Relaxed structures from a DFT study of Bi on Mo's site in free-standing monolayer 2H-MoSe2

They can include metastable forms and reference structures, such as a clean host or a free molecule. Learned potentials proposed many of the starting structures, and made any amorphous part.

A slab (BiMo35Se72, charge -1), relaxed in HSE06:
108
Lattice="19.6876 0 0 -9.8438 17.05 0 0 0 19" pbc="T T F"
Se -0.005 2.189 7.81
Se 1.669 4.848 7.834
Se -1.668 4.852 7.834
Se -3.285 7.611 7.843
Se 0.001 7.622 7.848
Se 3.288 7.611 7.843
Se -4.895 10.399 7.843
Se -1.63 10.425 7.845
Se 1.634 10.425 7.845
Se 4.898 10.4 7.843
Se -6.476 13.179 7.834
Se -3.242 13.24 7.848
Se 3.245 13.24 7.847
Se 6.481 13.183 7.834
Se 0.002 13.252 7.845
Se -7.95 15.951 7.81
Se 7.955 15.96 7.808
Se -4.81 16.071 7.834
Se -1.609 16.092 7.843
Se 1.612 16.092 7.843
Se 4.814 16.07 7.834
Se 3.281 1.894 7.878
Se 6.575 1.895 7.856
Se 9.845 1.897 7.854
Se 13.115 1.895 7.856
Se 16.41 1.897 7.881
Se 4.929 4.746 7.856
Se 8.206 4.738 7.853
Se 11.482 4.738 7.853
Se 14.759 4.747 7.856
Se 6.565 7.577 7.854
Se 9.844 7.575 7.853
Se 13.124 7.577 7.853
Se 8.199 10.41 7.856
Se 11.491 10.408 7.856
Se 9.848 13.263 7.881
Bi 0.005 0.002 9.499
Mo 4.932 2.848 9.502
Mo 8.21 2.845 9.503
Mo 11.48 2.845 9.503
Mo 14.757 2.849 9.502
Mo -1.677 3.005 9.501
Mo 1.682 3.002 9.501
Mo -3.298 5.745 9.502
Mo 3.298 5.744 9.502
Mo 6.569 5.687 9.503
Mo 9.844 5.683 9.503
Mo 13.12 5.687 9.503
Mo 0 5.751 9.502
Mo -4.916 8.528 9.503
Mo -1.642 8.549 9.503
Mo 1.645 8.549 9.503
Mo 4.918 8.529 9.503
Mo 8.204 8.519 9.503
Mo 11.485 8.518 9.503
Mo -6.517 11.321 9.502
Mo 6.521 11.324 9.502
Mo -3.261 11.353 9.503
Mo 0.002 11.367 9.503
Mo 3.264 11.354 9.503
Mo 9.845 11.355 9.502
Mo -8.08 14.095 9.501
Mo 8.085 14.095 9.501
Mo -4.863 14.174 9.502
Mo -1.618 14.2 9.503
Mo 1.621 14.2 9.503
Mo 4.866 14.176 9.502
Mo -6.404 17.005 9.501
Mo -3.22 17.034 9.502
Mo 0.001 17.045 9.503
Mo 3.224 17.035 9.502
Mo 6.405 17.004 9.501
Se 3.28 1.894 11.124
Se 6.574 1.895 11.149
Se 13.116 1.895 11.149
Se 16.411 1.896 11.122
Se 4.928 4.746 11.149
Se 14.76 4.746 11.149
Se 8.199 10.41 11.149
Se 11.491 10.409 11.149
Se 9.848 13.264 11.121
Se 9.845 1.897 11.152
Se -0.005 2.187 11.19
Se 8.206 4.738 11.153
Se 11.482 4.738 11.153
Se 1.668 4.847 11.17
Se -1.668 4.85 11.169
Se -3.285 7.611 11.163
Se 0.001 7.621 11.158
Se 3.287 7.61 11.163
Se 6.565 7.577 11.152
Se 9.844 7.575 11.153
Se 13.124 7.577 11.152
Se -4.895 10.399 11.163
Se -1.631 10.425 11.161
Se 1.634 10.425 11.161
Se 4.899 10.4 11.163
Se -6.477 13.18 11.169
Se -3.243 13.24 11.158
Se 3.246 13.241 11.158
Se 6.482 13.185 11.17
Se 0.002 13.252 11.161
Se -7.951 15.952 11.19
Se 7.957 15.961 11.192
Se -4.812 16.071 11.17
Se -1.609 16.092 11.163
Se 1.613 16.092 11.163
Se 4.815 16.071 11.17

A slab (BiMo35Se72, charge -2, net moment 1 μB), relaxed in r2SCAN+rVV10:
108
Lattice="19.822 0 0 -9.911 17.1663 0 0 0 19" pbc="T T F"
Se 6.618 1.907 7.848
Se 9.916 1.908 7.846
Se 13.214 1.907 7.847
Se 0.004 2.186 7.766
Se 4.961 4.776 7.848
Se 8.264 4.77 7.845
Se 11.567 4.77 7.845
Se 14.87 4.776 7.847
Se -1.666 4.865 7.828
Se 1.675 4.863 7.829
Se 6.612 7.631 7.846
Se 9.916 7.631 7.845
Se 13.22 7.631 7.846
Se -3.301 7.659 7.835
Se 0.005 7.671 7.837
Se 3.31 7.658 7.835
Se -4.928 10.477 7.835
Se -1.639 10.497 7.836
Se 1.648 10.497 7.836
Se 4.937 10.477 7.835
Se 8.259 10.489 7.847
Se 11.572 10.489 7.847
Se -6.53 13.289 7.828
Se -3.264 13.333 7.837
Se 0.005 13.344 7.836
Se 3.273 13.333 7.837
Se 6.54 13.289 7.828
Se -8.014 16.074 7.763
Se 8.025 16.076 7.768
Se -4.861 16.184 7.829
Se -1.623 16.202 7.835
Se 1.631 16.202 7.835
Se 4.868 16.183 7.828
Se 3.299 1.904 7.871
Se 16.534 1.903 7.872
Se 9.916 13.365 7.872
Bi 0.012 0.002 9.499
Mo 4.965 2.865 9.5
Mo 8.267 2.863 9.501
Mo 11.564 2.863 9.5
Mo 14.868 2.865 9.5
Mo -1.682 3.006 9.5
Mo 1.693 3.003 9.5
Mo 6.614 5.726 9.501
Mo 9.916 5.724 9.501
Mo 13.217 5.726 9.5
Mo -3.309 5.777 9.5
Mo 0.004 5.787 9.5
Mo 3.318 5.777 9.501
Mo -4.944 8.589 9.501
Mo -1.648 8.607 9.5
Mo 1.657 8.607 9.501
Mo 4.953 8.588 9.501
Mo 8.263 8.582 9.5
Mo 11.569 8.581 9.501
Mo -6.562 11.411 9.5
Mo -3.28 11.434 9.501
Mo 0.005 11.446 9.501
Mo 3.289 11.434 9.5
Mo 6.57 11.411 9.5
Mo 9.916 11.441 9.5
Mo -8.148 14.205 9.5
Mo 8.158 14.205 9.5
Mo -4.896 14.275 9.5
Mo -1.628 14.297 9.5
Mo 1.637 14.297 9.5
Mo 4.905 14.275 9.5
Mo -6.463 17.13 9.5
Mo -3.249 17.15 9.501
Mo 3.257 17.15 9.5
Mo 6.471 17.127 9.5
Mo 0.004 17.16 9.5
Se 3.299 1.904 11.13
Se 16.534 1.903 11.128
Se 9.916 13.365 11.129
Se 6.618 1.907 11.154
Se 9.916 1.908 11.155
Se 13.214 1.907 11.153
Se 0.004 2.185 11.234
Se 4.961 4.776 11.154
Se 8.264 4.77 11.156
Se 11.567 4.77 11.156
Se 14.871 4.775 11.153
Se -1.666 4.865 11.172
Se 1.675 4.863 11.172
Se 6.612 7.631 11.156
Se 9.916 7.631 11.156
Se 13.22 7.631 11.156
Se -3.301 7.658 11.166
Se 0.005 7.671 11.164
Se 3.31 7.658 11.166
Se -4.928 10.477 11.166
Se -1.639 10.497 11.165
Se 1.648 10.497 11.165
Se 4.937 10.477 11.166
Se 8.259 10.489 11.154
Se 11.572 10.489 11.154
Se -6.53 13.29 11.172
Se -3.264 13.333 11.164
Se 0.005 13.344 11.165
Se 3.274 13.333 11.163
Se 6.54 13.289 11.172
Se -8.014 16.075 11.237
Se 8.026 16.077 11.231
Se -4.861 16.184 11.172
Se -1.623 16.202 11.166
Se 1.632 16.202 11.166
Se 4.868 16.183 11.172

A slab (BiMo35Se72, charge -2, net moment 1 μB), relaxed in HSE06:
108
Lattice="19.6876 0 0 -9.8438 17.05 0 0 0 19" pbc="T T F"
Se -0.016 2.197 7.732
Se -7.95 15.939 7.733
Se -1.66 4.841 7.833
Se 1.655 4.817 7.84
Se -3.284 7.606 7.842
Se 0.001 7.619 7.842
Se 3.28 7.599 7.843
Se -4.898 10.402 7.842
Se -1.633 10.423 7.844
Se 1.631 10.423 7.843
Se 4.895 10.399 7.842
Se -6.481 13.191 7.832
Se -3.245 13.241 7.842
Se 3.245 13.24 7.846
Se 6.483 13.192 7.831
Se -0.002 13.251 7.843
Se 7.993 15.982 7.824
Se -4.845 16.075 7.84
Se -1.623 16.09 7.843
Se 1.61 16.089 7.842
Se 4.823 16.068 7.832
Se 3.277 1.892 7.874
Se 6.569 1.891 7.854
Se 9.843 1.893 7.852
Se 13.119 1.89 7.855
Se 16.419 1.883 7.885
Se 4.923 4.742 7.854
Se 8.203 4.736 7.852
Se 11.483 4.735 7.852
Se 14.764 4.741 7.854
Se 6.561 7.577 7.852
Se 9.843 7.576 7.852
Se 13.124 7.577 7.853
Se 8.197 10.416 7.855
Se 11.488 10.415 7.854
Se 9.84 13.279 7.885
Bi 0.134 0.078 9.5
Mo 4.929 2.845 9.5
Mo 8.206 2.842 9.5
Mo 11.48 2.841 9.5
Mo 14.759 2.844 9.5
Mo -1.669 3.002 9.5
Mo 1.682 2.965 9.5
Mo -3.295 5.739 9.5
Mo 3.29 5.73 9.5
Mo 6.565 5.685 9.5
Mo 9.843 5.682 9.5
Mo 13.121 5.685 9.5
Mo -0.002 5.751 9.5
Mo -4.916 8.528 9.5
Mo -1.641 8.547 9.5
Mo 1.641 8.546 9.5
Mo 4.912 8.524 9.5
Mo 8.201 8.521 9.5
Mo 11.484 8.521 9.5
Mo -6.52 11.326 9.5
Mo 6.517 11.328 9.5
Mo -3.263 11.355 9.5
Mo -0.001 11.366 9.5
Mo 3.261 11.352 9.5
Mo 9.843 11.36 9.5
Mo -8.078 14.102 9.5
Mo 8.081 14.11 9.5
Mo -4.864 14.173 9.5
Mo -1.622 14.198 9.5
Mo 1.618 14.197 9.5
Mo 4.865 14.175 9.5
Mo -6.434 17.024 9.5
Mo -3.236 17.033 9.5
Mo -0.005 17.042 9.5
Mo 3.225 17.029 9.5
Mo 6.417 16.994 9.5
Se 3.277 1.892 11.126
Se 6.569 1.891 11.146
Se 9.843 1.893 11.148
Se 13.119 1.89 11.145
Se 16.42 1.883 11.115
Se 4.923 4.742 11.146
Se 8.203 4.736 11.149
Se 11.483 4.735 11.148
Se 14.764 4.741 11.146
Se 6.561 7.577 11.148
Se 9.843 7.576 11.148
Se 13.124 7.577 11.148
Se 8.197 10.416 11.145
Se 11.488 10.415 11.146
Se 9.84 13.279 11.115
Se -1.66 4.841 11.168
Se 1.655 4.817 11.16
Se -3.284 7.606 11.158
Se 0.001 7.619 11.158
Se 3.28 7.599 11.158
Se -4.898 10.402 11.158
Se -1.633 10.423 11.157
Se 1.631 10.423 11.157
Se 4.895 10.399 11.158
Se -6.481 13.191 11.168
Se -3.245 13.241 11.158
Se 3.245 13.24 11.155
Se 6.483 13.192 11.169
Se -0.002 13.251 11.157
Se 7.993 15.982 11.176
Se -4.845 16.075 11.16
Se -1.623 16.09 11.158
Se 1.61 16.089 11.158
Se 4.823 16.068 11.169
Se -0.016 2.196 11.268
Se -7.95 15.939 11.267

A slab (BiMo35Se72, charge -1), relaxed in HSE06:
108
Lattice="19.6876 0 0 -9.8438 17.05 0 0 0 19" pbc="T T F"
Se 0.001 2.185 7.821
Se 8.208 4.739 7.849
Se 11.484 4.739 7.849
Se -1.668 4.85 7.831
Se 1.671 4.847 7.832
Se -3.284 7.612 7.839
Se 0.002 7.62 7.845
Se 3.288 7.611 7.839
Se 9.846 7.576 7.849
Se -4.894 10.4 7.839
Se -1.63 10.426 7.841
Se 1.634 10.426 7.842
Se 4.899 10.4 7.839
Se -6.478 13.181 7.832
Se -3.243 13.242 7.845
Se 3.248 13.242 7.845
Se 6.483 13.182 7.832
Se 0.002 13.253 7.842
Se -7.95 15.958 7.82
Se 7.957 15.961 7.823
Se -4.81 16.073 7.832
Se -1.608 16.092 7.839
Se 1.612 16.092 7.839
Se 4.814 16.073 7.832
Se 3.286 1.897 7.876
Se 6.577 1.896 7.853
Se 9.846 1.897 7.85
Se 13.115 1.896 7.853
Se 16.408 1.897 7.878
Se 4.93 4.748 7.853
Se 14.761 4.748 7.853
Se 6.566 7.578 7.85
Se 13.125 7.578 7.85
Se 8.2 10.41 7.853
Se 11.492 10.409 7.853
Se 9.847 13.261 7.878
Bi 0.008 0.003 9.5
Mo 4.935 2.849 9.499
Mo 8.212 2.847 9.499
Mo 11.481 2.846 9.499
Mo 14.758 2.849 9.5
Mo -1.681 3.004 9.5
Mo 1.689 3 9.5
Mo -3.296 5.746 9.5
Mo 0.001 5.748 9.499
Mo 3.298 5.745 9.499
Mo 6.571 5.688 9.499
Mo 9.846 5.684 9.499
Mo 13.121 5.688 9.499
Mo -4.915 8.529 9.499
Mo -1.642 8.549 9.499
Mo 1.646 8.549 9.499
Mo 4.919 8.529 9.499
Mo 8.206 8.519 9.499
Mo 11.487 8.519 9.499
Mo -6.516 11.323 9.5
Mo 6.52 11.324 9.5
Mo -3.261 11.354 9.499
Mo 0.002 11.368 9.499
Mo 3.265 11.354 9.499
Mo 9.846 11.356 9.5
Mo -8.083 14.092 9.5
Mo 8.09 14.092 9.5
Mo -4.865 14.177 9.5
Mo -1.617 14.201 9.499
Mo 1.622 14.201 9.499
Mo 4.869 14.178 9.5
Mo -6.401 17.012 9.5
Mo -3.219 17.034 9.499
Mo 0.002 17.045 9.499
Mo 3.222 17.034 9.5
Mo 6.405 17.009 9.5
Se 3.287 1.897 11.123
Se 6.577 1.896 11.146
Se 9.846 1.897 11.149
Se 13.115 1.896 11.146
Se 16.408 1.897 11.121
Se 4.931 4.748 11.146
Se 8.208 4.739 11.15
Se 11.484 4.739 11.15
Se 14.761 4.748 11.146
Se 6.566 7.578 11.149
Se 9.846 7.576 11.15
Se 13.125 7.578 11.149
Se 8.2 10.41 11.146
Se 11.492 10.409 11.146
Se 9.847 13.261 11.122
Se 0.001 2.185 11.179
Se 1.671 4.848 11.167
Se -1.668 4.85 11.168
Se -3.284 7.612 11.16
Se 0.002 7.62 11.153
Se 3.288 7.611 11.16
Se -4.894 10.4 11.16
Se -1.63 10.425 11.157
Se 1.634 10.426 11.157
Se 4.898 10.4 11.16
Se -6.478 13.181 11.168
Se -3.243 13.242 11.153
Se 3.248 13.242 11.154
Se 6.483 13.182 11.167
Se 0.002 13.252 11.157
Se -7.95 15.958 11.18
Se 7.957 15.961 11.177
Se -4.81 16.073 11.167
Se -1.608 16.092 11.16
Se 1.612 16.092 11.16
Se 4.813 16.073 11.168

A slab (BiMo35Se72, charge -2, net moment 1 μB), relaxed in HSE06:
108
Lattice="19.6876 0 0 -9.8438 17.05 0 0 0 19" pbc="T T F"
Se -0.015 2.195 7.733
Se -7.949 15.939 7.733
Se -1.66 4.84 7.833
Se 1.655 4.817 7.84
Se -3.284 7.606 7.842
Se 0.001 7.619 7.842
Se 3.28 7.599 7.843
Se -4.898 10.402 7.842
Se -1.633 10.423 7.843
Se 1.632 10.423 7.843
Se 4.896 10.4 7.842
Se -6.481 13.191 7.832
Se -3.245 13.241 7.842
Se 3.245 13.24 7.845
Se 6.484 13.193 7.831
Se -0.001 13.251 7.843
Se 7.992 15.983 7.824
Se -4.843 16.074 7.84
Se -1.622 16.09 7.843
Se 1.611 16.089 7.842
Se 4.823 16.069 7.831
Se 3.277 1.892 7.874
Se 6.569 1.892 7.854
Se 9.843 1.893 7.852
Se 13.118 1.891 7.855
Se 16.419 1.884 7.884
Se 4.923 4.743 7.854
Se 8.203 4.736 7.851
Se 11.483 4.735 7.852
Se 14.764 4.741 7.854
Se 6.561 7.577 7.852
Se 9.843 7.577 7.852
Se 13.124 7.577 7.853
Se 8.197 10.416 7.855
Se 11.488 10.416 7.854
Se 9.841 13.279 7.885
Bi 0.134 0.076 9.5
Mo 4.929 2.846 9.5
Mo 8.207 2.843 9.5
Mo 11.48 2.841 9.5
Mo 14.759 2.844 9.5
Mo -1.669 3.001 9.5
Mo 1.682 2.965 9.5
Mo -3.295 5.739 9.5
Mo 3.289 5.731 9.5
Mo 6.565 5.686 9.5
Mo 9.843 5.683 9.5
Mo 13.121 5.685 9.5
Mo -0.002 5.75 9.5
Mo -4.916 8.528 9.5
Mo -1.641 8.546 9.5
Mo 1.641 8.546 9.5
Mo 4.913 8.525 9.5
Mo 8.201 8.521 9.5
Mo 11.484 8.521 9.5
Mo -6.52 11.326 9.5
Mo 6.517 11.329 9.5
Mo -3.262 11.355 9.5
Mo -0.001 11.366 9.5
Mo 3.261 11.353 9.5
Mo 9.843 11.36 9.5
Mo -8.077 14.103 9.5
Mo 8.083 14.111 9.5
Mo -4.864 14.173 9.5
Mo -1.622 14.198 9.5
Mo 1.619 14.197 9.5
Mo 4.865 14.176 9.5
Mo -6.433 17.024 9.5
Mo -3.236 17.033 9.5
Mo -0.005 17.042 9.5
Mo 3.226 17.029 9.5
Mo 6.417 16.995 9.5
Se 3.277 1.892 11.126
Se 6.569 1.892 11.146
Se 9.843 1.893 11.148
Se 13.119 1.891 11.145
Se 16.419 1.884 11.115
Se 4.923 4.743 11.146
Se 8.203 4.736 11.149
Se 11.483 4.735 11.148
Se 14.764 4.741 11.146
Se 6.561 7.577 11.148
Se 9.843 7.577 11.148
Se 13.124 7.577 11.147
Se 8.197 10.416 11.145
Se 11.488 10.416 11.146
Se 9.841 13.279 11.115
Se -1.66 4.84 11.167
Se 1.655 4.817 11.16
Se -3.284 7.606 11.158
Se 0.001 7.619 11.158
Se 3.28 7.599 11.157
Se -4.898 10.402 11.158
Se -1.633 10.423 11.157
Se 1.632 10.423 11.157
Se 4.896 10.4 11.158
Se -6.481 13.191 11.168
Se -3.245 13.241 11.158
Se 3.245 13.24 11.155
Se 6.484 13.193 11.169
Se -0.001 13.251 11.157
Se 7.992 15.983 11.176
Se -4.843 16.074 11.16
Se -1.622 16.09 11.158
Se 1.611 16.089 11.158
Se 4.823 16.069 11.169
Se -0.016 2.195 11.266
Se -7.949 15.939 11.267

A slab (BiMo35Se72, charge +1, net moment 2 μB), relaxed in rev-vdW-DF2:
108
Lattice="19.8217 0 0 -9.9108 17.1661 0 0 0 19" pbc="T T F"
Se 6.621 1.913 7.826
Se 9.911 1.913 7.82
Se 13.201 1.913 7.824
Se 16.519 1.907 7.849
Se 0.001 2.209 7.79
Se 4.967 4.777 7.826
Se 8.263 4.771 7.823
Se 11.558 4.771 7.822
Se 14.854 4.777 7.824
Se -1.683 4.884 7.802
Se 1.684 4.884 7.803
Se 6.612 7.626 7.821
Se 9.911 7.624 7.822
Se 13.209 7.626 7.82
Se -3.313 7.659 7.815
Se 0 7.671 7.82
Se 3.313 7.659 7.815
Se -4.935 10.468 7.815
Se -1.645 10.495 7.815
Se 1.645 10.494 7.815
Se 4.935 10.467 7.814
Se 8.257 10.475 7.825
Se 11.565 10.475 7.826
Se -6.522 13.266 7.803
Se -3.268 13.331 7.822
Se 0 13.343 7.815
Se 3.268 13.33 7.82
Se 6.523 13.265 7.802
Se -7.998 16.06 7.791
Se 7.999 16.06 7.79
Se -4.839 16.181 7.804
Se -1.622 16.205 7.815
Se 1.621 16.205 7.814
Se 4.839 16.181 7.801
Se 3.304 1.906 7.851
Se 9.911 13.35 7.85
Bi 0 0.002 9.501
Mo 9.911 0.004 9.498
Mo 4.968 2.868 9.499
Mo 8.267 2.865 9.498
Mo 11.555 2.865 9.497
Mo 14.853 2.868 9.497
Mo -1.693 3.028 9.499
Mo 1.693 3.028 9.5
Mo 6.615 5.726 9.498
Mo 9.911 5.722 9.497
Mo 13.207 5.726 9.497
Mo -3.325 5.773 9.497
Mo 0 5.779 9.498
Mo 3.325 5.773 9.498
Mo -1.657 8.603 9.497
Mo 1.658 8.603 9.497
Mo 4.959 8.581 9.497
Mo 8.259 8.574 9.498
Mo 11.563 8.574 9.498
Mo 14.863 8.581 9.497
Mo -6.574 11.4 9.499
Mo -3.289 11.429 9.498
Mo 0 11.444 9.497
Mo 3.289 11.429 9.497
Mo 6.574 11.4 9.498
Mo 9.911 11.428 9.499
Mo -8.135 14.184 9.5
Mo 8.136 14.184 9.499
Mo -4.906 14.276 9.5
Mo -1.631 14.3 9.498
Mo 1.631 14.3 9.497
Mo 4.906 14.276 9.497
Mo -6.441 17.117 9.501
Mo 6.441 17.118 9.498
Mo -3.249 17.158 9.499
Mo 3.249 17.159 9.497
Se 3.304 1.907 11.149
Se 16.517 1.907 11.147
Se 9.911 13.349 11.149
Se 6.622 1.913 11.172
Se 9.911 1.913 11.175
Se 13.2 1.913 11.17
Se -0.001 2.21 11.21
Se 4.968 4.778 11.171
Se 8.264 4.771 11.173
Se 11.558 4.771 11.172
Se 14.854 4.777 11.17
Se -1.684 4.885 11.194
Se 1.683 4.886 11.195
Se 6.612 7.626 11.175
Se 9.911 7.623 11.173
Se 13.209 7.626 11.175
Se -3.313 7.659 11.18
Se 0 7.672 11.174
Se 3.313 7.66 11.181
Se -4.934 10.467 11.181
Se -1.644 10.494 11.179
Se 1.645 10.495 11.179
Se 4.934 10.467 11.18
Se 8.257 10.474 11.171
Se 11.565 10.474 11.171
Se -6.522 13.265 11.196
Se -3.267 13.33 11.175
Se 0 13.343 11.179
Se 3.267 13.33 11.174
Se 6.521 13.265 11.194
Se -7.997 16.06 11.21
Se 7.997 16.06 11.209
Se -4.837 16.181 11.196
Se -1.62 16.205 11.181
Se 1.621 16.205 11.18
Se 4.838 16.181 11.194

A slab (BiMo35Se72, net moment 1 μB), relaxed in rev-vdW-DF2:
108
Lattice="19.8217 0 0 -9.9108 17.1661 0 0 0 19" pbc="T T F"
Se 6.618 1.91 7.829
Se 9.91 1.912 7.827
Se 13.203 1.91 7.829
Se 0 2.216 7.788
Se 4.963 4.773 7.83
Se 8.262 4.77 7.828
Se 11.56 4.77 7.828
Se 14.859 4.773 7.83
Se -1.68 4.889 7.804
Se 1.68 4.889 7.804
Se 6.609 7.626 7.827
Se 9.911 7.623 7.826
Se 13.212 7.626 7.827
Se -3.312 7.661 7.819
Se 0 7.675 7.824
Se 3.312 7.661 7.819
Se -4.935 10.471 7.817
Se -1.645 10.496 7.82
Se 1.645 10.496 7.82
Se 4.934 10.471 7.817
Se 8.254 10.473 7.83
Se 11.568 10.473 7.83
Se -6.538 13.277 7.816
Se -3.27 13.329 7.823
Se 0 13.342 7.819
Se 3.269 13.329 7.823
Se 6.538 13.277 7.815
Se 9.91 13.33 7.841
Se -7.999 16.072 7.787
Se 7.998 16.072 7.786
Se -4.833 16.178 7.805
Se -1.621 16.202 7.819
Se 1.62 16.202 7.818
Se 4.832 16.178 7.805
Se 3.291 1.901 7.861
Se 16.53 1.901 7.861
Mo 9.91 -0.001 9.501
Mo 4.964 2.863 9.501
Mo 8.264 2.864 9.501
Mo 11.557 2.864 9.501
Mo 14.856 2.863 9.501
Mo -1.686 3.038 9.501
Mo 1.685 3.039 9.501
Mo 6.611 5.724 9.501
Mo 9.911 5.721 9.501
Mo 13.21 5.724 9.501
Mo -3.322 5.776 9.501
Mo 0 5.786 9.501
Mo 3.322 5.776 9.501
Mo -4.956 8.585 9.501
Mo -1.657 8.606 9.501
Mo 1.657 8.606 9.501
Mo 4.955 8.585 9.501
Mo 8.259 8.571 9.501
Mo 11.562 8.571 9.501
Mo -6.57 11.4 9.501
Mo -3.289 11.43 9.501
Mo 0 11.444 9.501
Mo 3.289 11.43 9.501
Mo 6.57 11.4 9.5
Mo 9.91 11.423 9.5
Mo -8.178 14.19 9.5
Mo 8.176 14.19 9.5
Mo -4.902 14.278 9.501
Mo -1.632 14.296 9.501
Mo 1.632 14.296 9.501
Mo 4.901 14.278 9.5
Mo -6.444 17.095 9.501
Mo 6.444 17.096 9.5
Bi 9.909 17.138 9.5
Mo -3.245 17.156 9.501
Mo 3.244 17.156 9.5
Se 3.29 1.901 11.14
Se 16.53 1.901 11.14
Se 6.618 1.91 11.173
Se 9.91 1.911 11.175
Se 13.203 1.91 11.172
Se 0 2.215 11.213
Se 4.963 4.773 11.172
Se 8.262 4.77 11.174
Se 11.56 4.77 11.174
Se 14.859 4.773 11.172
Se -1.68 4.888 11.198
Se 1.68 4.889 11.198
Se 6.61 7.626 11.175
Se 9.911 7.623 11.175
Se 13.212 7.626 11.175
Se -3.312 7.661 11.183
Se 0 7.675 11.178
Se 3.312 7.661 11.183
Se -4.935 10.472 11.184
Se -1.645 10.496 11.182
Se 1.645 10.496 11.182
Se 4.935 10.471 11.184
Se 8.254 10.473 11.171
Se 11.568 10.474 11.171
Se -6.539 13.277 11.186
Se -3.27 13.329 11.178
Se 0 13.342 11.182
Se 3.269 13.329 11.178
Se 6.538 13.277 11.185
Se 9.91 13.33 11.16
Se -8 16.072 11.213
Se 7.999 16.072 11.214
Se -4.834 16.178 11.197
Se -1.621 16.202 11.183
Se 1.62 16.202 11.183
Se 4.833 16.178 11.196

A slab (BiMo35Se72, charge -1), relaxed in rev-vdW-DF2:
108
Lattice="19.8217 0 0 -9.9108 17.1661 0 0 0 19" pbc="T T F"
Se 6.618 1.908 7.83
Se 9.912 1.909 7.827
Se 13.205 1.908 7.829
Se 0 2.203 7.785
Se 4.962 4.776 7.83
Se 8.262 4.769 7.826
Se 11.561 4.769 7.826
Se 14.861 4.776 7.829
Se -1.679 4.878 7.809
Se 1.68 4.877 7.809
Se 6.609 7.629 7.827
Se 9.912 7.627 7.826
Se 13.214 7.629 7.827
Se -3.308 7.66 7.816
Se 0.001 7.671 7.822
Se 3.309 7.66 7.816
Se -4.93 10.47 7.816
Se -1.643 10.495 7.818
Se 1.644 10.495 7.818
Se 4.932 10.47 7.816
Se 8.256 10.481 7.83
Se 11.567 10.481 7.83
Se -6.524 13.271 7.809
Se -3.266 13.33 7.822
Se 0.001 13.341 7.818
Se 3.268 13.33 7.822
Se 6.526 13.272 7.809
Se -8.001 16.064 7.785
Se 8.004 16.065 7.788
Se -4.846 16.182 7.81
Se -1.622 16.201 7.816
Se 1.623 16.201 7.816
Se 4.847 16.181 7.809
Se 3.302 1.906 7.854
Se 16.523 1.905 7.856
Se 9.912 13.356 7.856
Bi 0.006 0 9.5
Mo 4.965 2.866 9.499
Mo 8.265 2.864 9.499
Mo 11.558 2.864 9.499
Mo 14.858 2.866 9.499
Mo -1.688 3.018 9.5
Mo 1.692 3.016 9.5
Mo 6.613 5.725 9.499
Mo 9.911 5.722 9.498
Mo 13.21 5.725 9.499
Mo -3.32 5.78 9.499
Mo 0.001 5.786 9.499
Mo 3.321 5.78 9.499
Mo -4.95 8.585 9.499
Mo -1.655 8.605 9.499
Mo 1.656 8.605 9.499
Mo 4.951 8.585 9.499
Mo 8.26 8.577 9.499
Mo 11.564 8.577 9.499
Mo -6.564 11.4 9.499
Mo -3.285 11.43 9.499
Mo 0.001 11.444 9.499
Mo 3.286 11.43 9.499
Mo 6.566 11.4 9.499
Mo 9.912 11.434 9.499
Mo -8.139 14.194 9.5
Mo 8.142 14.194 9.5
Mo -4.899 14.272 9.499
Mo -1.63 14.296 9.499
Mo 1.631 14.296 9.499
Mo 4.9 14.273 9.499
Mo -6.452 17.123 9.5
Mo 6.453 17.12 9.5
Mo -3.244 17.151 9.499
Mo 0 17.16 9.499
Mo 3.245 17.151 9.499
Se 3.302 1.906 11.145
Se 16.522 1.906 11.144
Se 9.912 13.356 11.144
Se 6.619 1.908 11.168
Se 9.912 1.909 11.17
Se 13.205 1.908 11.168
Se 0 2.203 11.215
Se 4.962 4.777 11.168
Se 8.262 4.77 11.171
Se 11.561 4.77 11.171
Se 14.861 4.777 11.168
Se -1.679 4.879 11.19
Se 1.68 4.878 11.189
Se 6.609 7.629 11.17
Se 9.912 7.626 11.171
Se 13.214 7.628 11.17
Se -3.308 7.66 11.182
Se 0.001 7.672 11.176
Se 3.309 7.66 11.181
Se -4.93 10.47 11.182
Se -1.643 10.495 11.179
Se 1.644 10.495 11.179
Se 4.931 10.47 11.182
Se 8.256 10.481 11.169
Se 11.567 10.481 11.169
Se -6.524 13.271 11.19
Se -3.266 13.33 11.176
Se 0.001 13.341 11.179
Se 3.267 13.33 11.176
Se 6.525 13.271 11.19
Se -8.001 16.064 11.215
Se 8.004 16.065 11.213
Se -4.845 16.181 11.189
Se -1.622 16.201 11.182
Se 1.623 16.201 11.181
Se 4.846 16.181 11.19
